{"compound": "PH3 on clean tetragonal SrTiO3(001) with an outermost SrO layer", "system": "coverage 0.83 × 10¹⁴ cm⁻², molecular state", "method": "rev-vdW-DF2//r²SCAN+rVV10", "remark": "not checked against measurements; the real surface's reconstruction is left out", "adsorption energy, negative when adsorption is favourable [eV]": -0.35}
{"compound": "H2O + GeF2(OH)(GeH3) → GeH4 + GeF2(OH)2 (in water)", "system": "pure water as a continuum only, non-dissociated solutes at 1 mol/L", "method": "PBE0-D3(BJ)/SMD//B3LYP-D4", "remark": "checked against only a few measurements", "free-energy change ΔG from reactants to products at 25 °C [kJ/mol]": 22.1}
{"compound": "amorphous InGaZnO4 with a surface OH density of 6.9 nm⁻²", "system": "band of the bend of OH bonded to Ga and In (mixed with the C-C stretch of CH3 bonded to C; the higher in wavenumber of 2 such; 2 modes per cell) at the reacting site after the step O-H* + Si(OEt)4 → O-Si(OEt)3* + EtOH, 1.2 nm² surface cell", "method": "r²SCAN+rVV10", "remark": "one small patch, and a learned potential made the glass; the product may have lower forms", "proportion of the band due to the named motion [%]": 43}
{"compound": "first intermediate (IM1) of the aqueous Hf(OH)3-OHf(OH)3 + H3PO4 reaction (Hf–O cleavage, HfO2 cluster model)", "system": "4 further explicit waters, etchant at 1 mol/L, a path on which the metal first binds the new group; at this point: with the bond whole and a new group other than water on the metal", "method": "B3LYP-D4/C-PCM", "interatomic distance r(Hf-O) for the bond to the departing group [angstrom]": 2.168}
{"compound": "α-cristobalite SiO2(101) with 4.9 OCH3 per nm²", "system": "S atom (in C2H5S; bonded to C, and to C of the surface; accepting an H bond from O) of reacted EtSH (split into C3H8S (with CH3 from the slab, with no bond to the surface) and H (on O)), coverage 0.61 per nm²", "method": "r²SCAN ΔSCF on r²SCAN+rVV10 geometries", "remark": "not checked against measurements; other products may be lower", "S 2p3/2 XPS chemical shift with respect to gaseous ethanethiol (S bonded to H and C) [eV]": -1.06, "initial-state part of the S 2p3/2 shift (relative to S bonded to H and C in gaseous EtSH) [eV]": 0.06, "final-state (screening) part of the S 2p3/2 shift (relative to S bonded to H and C in gaseous EtSH) [eV]": -1.12}
{"compound": "cubic boron nitride (BN)", "space_group": "F-43m", "system": "complex formed by a hydrogen interstitial defect and a hydrogen interstitial defect, charge 0, C3v symmetry, local vibrational mode: the 2nd highest of 3, mainly a stretch of B-H", "method": "r2SCAN meta-GGA", "change in harmonic vibrational wavenumber upon substituting deuterium for both hydrogen atoms in the defect [cm⁻¹]": -875.9, "ν(H)/ν(D) (harmonic, H → D at both defect H atoms)": 1.366, "vibrational isotope shift Δν in the harmonic approximation with one B lying 1.09 Å from the defect's H changed from ¹¹B to ¹⁰B [cm⁻¹]": 10.4}
{"compound": "amorphous In-Zn-O with In:Zn = 2:1", "system": "In atom (bonded to 5 O; 3.56 Å from the defect) at an O vacancy holding two H (charge +2; as one H on metal and a hydroxyl; the missing O was bonded to 3 In and 1 Zn; nearest metals In at 2.1 Å, In at 2.1 Å, In at 2.6 Å, Zn at 2.9 Å and In at 3.2 Å)", "method": "HSE06 on r²SCAN geometries", "remark": "such values missed their lab check, which had only other elements; a learned potential made the glass", "quadrupole coupling constant C_Q of ¹¹⁵In [MHz]": 270}
{"compound": "bond-breaking step that turns adsorbed CH3CC into adsorbed CH2CC plus hydrogen adatom on Co/Si-terminated CoSi2(110)", "method": "optB88-vdW//rev-vdW-DF2", "remark": "the same calculation in rev-vdW-DF2 missed its lab check", "activation energy from the adsorbed reactant [eV]": 1.32}
{"compound": "a-In–Ga–Zn–O with cation ratio In:Ga:Zn = 2:1:2", "system": "O atom (bonded to 2 In, 1 Ga and 1 Zn at 1.93 to 2.20 Å), sample 7, generated by quenching, no defect introduced", "method": "r²SCAN with semicore states", "remark": "such values missed their lab check; a learned potential made the glass", "¹⁷O quadrupole coupling C_Q (eQV_zz/h) [MHz]": -3.36}
{"compound": "otherwise H-covered Ge(001) with a (2×1) reconstruction", "system": "reaction Si2H5* + H* → SiH2* + SiH4(g) (elimination from an adsorbed fragment; the group's SiH3 leaves with the other site's H, and its Si atom bonds to that site) at the two atoms of one dimer (Ge-Si2H5 and Ge-H), 2.56 nm² supercell", "method": "transition-state theory on RPBE//r²SCAN+rVV10", "remark": "not checked against measurements; a lower path may exist; a spin crossing wasn't calculated", "common logarithm of the reaction rate constant over the barrier (s⁻¹) at T = 300 °C": -4.3, "common logarithm of the reaction rate constant over the barrier (s⁻¹) at T = 400 °C": -1.5, "common logarithm of the reaction rate constant over the barrier (s⁻¹) at T = 500 °C": 0.5}
{"compound": "Al(C2H5)3* on Al/Ir-terminated IrAl(110) precovered with 3.9 C2H5/nm²", "system": "supercell area of 1.02 nm²", "method": "RPBE//rev-vdW-DF2", "remark": "the same calculation in rev-vdW-DF2 missed its lab check on clean surfaces; an adsorbed state may be short-lived; it may split as it lands; a bond is so stretched that an adsorbate may be little more than its pieces", "change in adsorption energy relative to the clean surface (positive = weaker binding) [eV]": 1.96}
{"compound": "a-In–Ga–Zn–O with cation ratio In:Ga:Zn = 1:3:6", "system": "Ga atom (bonded to 4 O; 3.85 Å from the defect) at an O vacancy (charge +2; the missing O was bonded to 1 Ga and 2 Zn; nearest metals Zn at 2.3 Å, Zn at 2.4 Å, Ga at 2.5 Å, Zn at 2.9 Å and Ga at 3.0 Å)", "method": "r2SCAN meta-GGA", "remark": "not checked against measurements; a learned potential made the glass; without the cell's charged background, about 0.2 eV higher per unit of positive charge; with the core hole its sign may differ", "initial-state contribution to the Ga 1s binding energy shift from the average over Ga atoms in the defect-free film [eV]": 0.06, "defect-induced initial-state shift in the Ga 1s binding energy of the same atom [eV]": 0.02}
{"compound": "pyridine adsorbed on bare amorphous Al2O3", "system": "coverage 0.90 × 10¹⁴ cm⁻², molecular state", "method": "r²SCAN+rVV10", "remark": "not checked against measurements; one small patch, and a learned potential made the glass; a bond of the surface opens", "adsorption energy, negative when adsorption is favourable [eV]": -1.82}
{"compound": "diamond (carbon)", "system": "complex formed by a silicon substitutional and a magnesium substitutional, charge -1, spin 1/2, about Cs symmetry, nucleus: C with 2 C at 1.44 to 1.45 Å, 1 Mg at 1.80 Å and 1 Si at 1.94 Å, with the most spin", "method": "DD-PBE0 on HSE06 geometries", "A_iso(¹³C) [MHz]": 104, "axial component b of the carbon-13 hyperfine tensor (A∥ = a + 2b) [MHz]": 52.3, "net unpaired spin inside the atomic Voronoi polyhedron [electrons]": 0.431}
{"compound": "Cu–CF3C(O)CC(CF3)O bond scission in Cu(CF3C(O)CC(CF3)O)* on the Al/Cu-terminated (101) surface of θ-CuAl2, giving Cu* + CF3C(O)CC(CF3)O*", "method": "RPBE//rev-vdW-DF2", "remark": "this method puts whole depositions too far uphill", "ΔE of reaction with adsorbates at infinite separation [eV]": 0.18}
{"compound": "m-hafnium oxide", "system": "complex formed by a niobium substitutional on hafnium and a magnesium substitutional on hafnium, charge -2, spin 1/2, about C1 symmetry, nucleus: Mg with 6 O at 2.05 to 2.28 Å, part of the defect, 3.78 Å from the atom with the most spin", "method": "DD-PBE0 on HSE06 geometries", "remark": "the isotropic part lacks core polarization", "isotropic hyperfine constant a(²⁵Mg) [MHz]": -1.02, "²⁵Mg axial hyperfine parameter b (A∥ = a + 2b) [MHz]": -0.14}
{"compound": "a-Si2N2O with coverages of 1.7 nm⁻² for NH2, 3.4 nm⁻² for OH and 3.4 nm⁻² for NH", "system": "etch step (*N)(*O)2Si(NH2) + H2O(g) → (*N)(*O)Si(NH2)(OH) + *OH (H2O breaking the Si-O back bond), fourfold-coordinated Si, initially 1.63/1.64 Å from its O neighbors and 1.71/1.72 Å from its N neighbors, 1.63 Å bond dissociates, 1.18 nm² simulation cell", "method": "RPBE//r²SCAN+rVV10", "remark": "not checked against measurements; its edge-sharing tetrahedra may be unusually reactive; one patch of a glass that a learned potential made; one site of one small amorphous model; the surface is metastable, as it has a lower form", "product energy minus the sum of the isolated reactant energies [eV]": 0.79}
{"compound": "atomic N adsorbed on hydroxylated MgO(111), with 13.1 bridging OH per nm²", "system": "coverage 1.09 per nm², reacted: NH (with H from the surface, on O)", "method": "HSE06-D3//r²SCAN+rVV10", "remark": "not checked against measurements; other products may be lower", "E_ads for reactive adsorption from the gas phase (negative if exothermic) [eV]": -2.18}
{"compound": "reaction Cu(hfac)(vtms)(g) + 8/3 NH3(g) → Cu(s) + vtms(g) + 3/2 C2H2(g) + 2 CO(g) + 4/3 N2(g) + 6 HF(g)", "system": "hfac: hexafluoroacetylacetonate, vtms: vinyltrimethylsilane, SiC5H12", "method": "ωB97M(2) with measured sublimation enthalpies", "remark": "the same calculation in ωB97M-V missed its lab check", "reaction enthalpy at 298 K [eV]": 2.84}
{"compound": "rutile (titanium dioxide)", "system": "mercury substitutional on titanium, spin state with total moment 1 μB for defect charge +1 and 0 μB for defect charge 0", "method": "HISS + one-dimensional multiphonon theory with HSE06 coupling", "remark": "one charge is never the lowest (negative U); depends on the cell's size; other routes probably dominate; such values missed their lab check badly, and real capture can be far faster", "direct nonradiative multiphonon electron capture cross section at T = 300 K, initial charge state +1 [cm²]": 4.2e-21}
{"compound": "dissociation of adsorbed NH into adsorbed H and N on Ir(100)", "method": "RPBE//rev-vdW-DF2", "remark": "not checked against measurements", "ΔE of reaction with adsorbates at infinite separation [eV]": 0.26}
{"compound": "gas-phase dipolar dissociation e⁻ + WOCl4·THF → WCl4·THF⁺ + O⁻ + e⁻", "system": "thf: tetrahydrofuran", "method": "B2GP-PLYP-D3(BJ)//ωB97X-D3(BJ)", "remark": "not checked against measurements", "reaction threshold energy from thermochemistry at 0 K [eV]": 12.00}
{"compound": "amorphous In-Ga-Zn oxide (In:Ga:Zn = 1:4:1)", "system": "hydroxyl's O at an O vacancy holding two H (charge +2)", "method": "r2SCAN meta-GGA", "remark": "such values missed their lab check; a learned potential made the glass; some sites aren't minima in HSE06; some sites include a lasting rearrangement of the glass", "mean abs(C_Q) of ¹⁷O over 9 sites [MHz]": 5.34, "unsigned ¹⁷O QCC (C_Q), min. over 9 sites [MHz]": 3.94, "largest absolute ¹⁷O quadrupole coupling constant C_Q among 9 sites [MHz]": 7.05, "site-to-site variation in the absolute ¹⁷O quadrupole coupling constant C_Q (1σ, 9 sites) [MHz]": 1.06}
{"compound": "zinc-blende gallium phosphide", "system": "phosphorus-on-gallium antisite defect, charge +1, Td symmetry, atom: the defect's P, with 4 P as neighbours", "method": "r2SCAN meta-GGA", "remark": "the cell may be too small", "Einstein wavenumber ν̃_E in the stiffest direction with the remaining atoms held fixed [cm⁻¹]": 287, "middle principal Einstein frequency of the atom with the rest of the lattice held fixed [cm⁻¹]": 285, "single-atom vibrational frequency in the softest direction with all other atoms frozen [cm⁻¹]": 283}